Computed values

Mo(CH$_2$CHCHCH$_2$) on O-precovered Mo(110) (8.0 O/nm²), supercell area of 1.12 nm²; optB88-vdW//rev-vdW-DF2 (remark: the same calculation in rev-vdW-DF2 missed its lab check on clean surfaces; it binds differently on the clean surface); change in adsorption energy relative to the clean surface (positive = weaker binding) 1.34 eV
CH$_3$CH$_2$O on the COD-covered Ru(0001) surface (1.3 COD nm⁻²), 1.59 nm² cell, cod: 1,5-cyclooctadiene; rev-vdW-DF2 (remark: this method missed its lab check on clean surfaces; the clean surface's cell may differ in width); change in adsorption energy relative to the clean surface (positive = weaker binding) 0.18 eV
CH$_3$(ads) on Rh(211) at a preadsorbed hfac coverage of 1.7 nm⁻², 1.78 nm² cell, hfac: hexafluoroacetylacetonate; rev-vdW-DF2 (remark: this method missed its lab check on clean surfaces; the layer has a lower arrangement that the search missed; the search may have missed a lower arrangement of the layer; the clean surface's cell may differ in width); change in adsorption energy relative to the clean surface (positive = weaker binding) -0.06 eV
SiCl$_4$ adsorbed on Si-terminated CoSi$_2$(111) precovered with 3.4 acac per nm², 1.49 nm² cell, acac: acetylacetonate; optB88-vdW//rev-vdW-DF2 (remark: the same calculation in rev-vdW-DF2 missed its lab check on clean surfaces; the surface itself rearranges; the layer rearranges into a lower form than its reference; the layer has a lower arrangement that the search missed; the clean surface's cell may differ in width); change in adsorption energy relative to the clean surface (positive = weaker binding) 0.01 eV
Ir(C2H4)2(acac) adsorbed on Ir(111) precovered with 7.4 O per nm², 1.61 nm² cell, acac: acetylacetonate; RPBE//rev-vdW-DF2 (remark: the same calculation in rev-vdW-DF2 missed its lab check on clean surfaces; it may split as it lands); change in adsorption energy relative to the clean surface (positive = weaker binding) 1.33 eV
SiH$_2$I$_2$* on CsCl-structured RuSi(110), Ru/Si-terminated, precovered with 12.3 F nm⁻², supercell area of 0.97 nm²; RPBE//rev-vdW-DF2 (remark: the same calculation in rev-vdW-DF2 missed its lab check on clean surfaces; the surface itself rearranges; the layer rearranges into a lower form than its reference; an adsorbed state may be short-lived; it may split as it lands; the layer has a lower arrangement that the search missed; may include a further rebuilding of the surface; it binds differently on the clean surface); change in adsorption energy relative to the clean surface (positive = weaker binding) 1.45 eV
SiH$_3$SiH$_2$SiH$_2$ on the Si-terminated (111) surface of NiSi$_2$ precovered with 8.7 Cl/nm², supercell area of 1.15 nm²; RPBE//rev-vdW-DF2 (remark: the same calculation in rev-vdW-DF2 missed its lab check on clean surfaces; the surface itself rearranges; the layer rearranges into a higher form than its reference, and a lower one may exist; an adsorbed state may be short-lived); change in adsorption energy relative to the clean surface (positive = weaker binding) 2.01 eV
SiH2I2 adsorbed on Co/Si-terminated CoSi(100) precovered with 8.5 Cl per nm², 1.17 nm² cell; RPBE//rev-vdW-DF2 (remark: the same calculation in rev-vdW-DF2 missed its lab check on clean surfaces; the surface itself rearranges; it may split as it lands; an adsorbate has partly split; an adsorbed state may be short-lived; it binds differently on the clean surface); change in adsorption energy relative to the clean surface (positive = weaker binding) 1.43 eV
SiH$_2$I on the Si-terminated (110) surface of Mo$_3$Si precovered with 8.9 Cl/nm², supercell area of 1.35 nm²; rev-vdW-DF2 (remark: this method missed its lab check on clean surfaces; the layer rearranges into a higher form than its reference, and a lower one may exist; an adsorbed state may be short-lived); change in adsorption energy relative to the clean surface (positive = weaker binding) 1.75 eV
SiH$_3$Cl on Ni/Si-terminated NiSi(111) in the presence of preadsorbed CH$_2$CHCH$_2$ (1.7 × 10¹⁴ cm⁻²), supercell area of 1.16 nm²; optB88-vdW//rev-vdW-DF2 (remark: the same calculation in rev-vdW-DF2 missed its lab check on clean surfaces; it binds differently on the clean surface); change in adsorption energy relative to the clean surface (positive = weaker binding) -0.03 eV
HCl on the Al-terminated (100) surface of RuAl precovered with 5.6 Cl/nm², supercell area of 1.07 nm²; r2SCAN+rVV10//rev-vdW-DF2 (remark: the same calculation in rev-vdW-DF2 missed its lab check on clean surfaces; an adsorbed state may be short-lived; the search may have missed a lower arrangement of the layer; it binds differently on the clean surface); change in adsorption energy relative to the clean surface (positive = weaker binding) -0.54 eV
adsorbed TiI4 on the aluminum-terminated (110) surface of Al3Ti already bearing 7.1 CH3 per square nanometer, supercell area of 1.4 nm²; optB88-vdW//rev-vdW-DF2 (remark: the same calculation in rev-vdW-DF2 missed its lab check on clean surfaces; the layer has a lower arrangement that the search missed; the search may have missed a lower arrangement of the layer; the layer is metastable; it binds differently on the clean surface); change in adsorption energy relative to the clean surface (positive = weaker binding) 1.79 eV
Al(CH$_3$)$_2$/I-covered γ-TiAl(110) (Al-terminated, 7.3 I/nm²), supercell area of 1.37 nm²; RPBE//rev-vdW-DF2 (remark: the same calculation in rev-vdW-DF2 missed its lab check on clean surfaces; the surface itself rearranges; the layer rearranges into a lower form than its reference; an adsorbed state may be short-lived; the layer has a lower arrangement that the search missed; the search may have missed a lower arrangement of the layer; may include a further rebuilding of the surface; it binds differently on the clean surface); change in adsorption energy relative to the clean surface (positive = weaker binding) 0.39 eV
AlCl3 on Al/Sc-terminated Al3Sc(111) with preadsorbed acac (2.5 nm⁻²), 2.03 nm² cell, acac: acetylacetonate; r2SCAN+rVV10//rev-vdW-DF2 (remark: the same calculation in rev-vdW-DF2 missed its lab check on clean surfaces; the layer rearranges into a higher form than its reference, and a lower one may exist; the clean surface's cell may differ in width); change in adsorption energy relative to the clean surface (positive = weaker binding) -0.04 eV
SiH$_4$ on Si-terminated MnP-type RhSi(011) (cell axes b < a < c) pre-covered with 10.1 F/nm², supercell area of 1.58 nm²; RPBE//rev-vdW-DF2 (remark: the same calculation in rev-vdW-DF2 missed its lab check on clean surfaces; the surface itself rearranges; the layer rearranges into a lower form than its reference; an adsorbed state may be short-lived; it may split as it lands; may include a further rebuilding of the surface; it binds differently on the clean surface); change in adsorption energy relative to the clean surface (positive = weaker binding) 0.01 eV
W(CH$_3$)$_6$/WSi$_2$(112) adsorption system (tetragonal phase, Si-terminated, 14.5 Si/nm² preadsorbed), supercell area of 1.24 nm²; r2SCAN+rVV10//rev-vdW-DF2 (remark: the same calculation in rev-vdW-DF2 missed its lab check on clean surfaces; an adsorbed state may be short-lived; the search may have missed a lower arrangement of the layer; it binds differently on the clean surface); change in adsorption energy relative to the clean surface (positive = weaker binding) -0.08 eV